{"formula": "a-InGaZnO4 model prepared by cooling at 270 K/ps", "case": "In atom (bonded to 6 O; to 5 O without the defect; 3.96 Å from the defect) at interstitial H (charge +1; as a hydroxyl; nearest metals Ga at 2.4 Å, Zn at 2.6 Å, Ga at 2.6 Å, In at 2.7 Å and In at 2.7 Å)", "xc": "LAK on r²SCAN geometries", "remark": "such values missed their lab check, which had only other elements; a learned potential made the glass", "¹¹⁵In quadrupole coupling C_Q (eQV_zz/h) [MHz]": 255}